compound	space group	functional	remark	total magnetic moment per atom [μB/atom]
Co2Au2O5	P-3m1	r2SCAN+U	the magnetic order is undecided	0.33
skutterudite CoAs3	Im-3	r²SCAN	-	0.00
MgGa2Te4	I-4	r2SCANh	-	0.00
Ag2Zn3SiAs4	Pbca	r2SCAN+rVV10	-	0.00
Mo3CrC3	Amm2	r²SCAN	-	0.00
Ca6Ti5VN12	Pmm2	r²SCAN	-	0.00
FePt2	I4/mmm	r²SCAN	-	1.30
Ga2SiN3	Pmn2_1	r²SCAN	-	0.00
BeGeW2Te6	Cm	r2SCAN+rVV10	-	0.12
Sr2RuO5	Cmce	r²SCAN	-	0.00
Ti6MnGe	R3m	r²SCAN	-	0.00
LaBiO2	Cccm	r²SCAN	-	0.00
ZrNb5C6	C2/m	r²SCAN	-	0.00
infinite-layer SrCuO2	P4/mmm	r2SCAN+U+rVV10	-	0.00
Cu3Si2Bi3	P1	r2SCAN+rVV10	-	0.00
CaCu3Ge4O12	Im-3	r²SCAN	-	0.15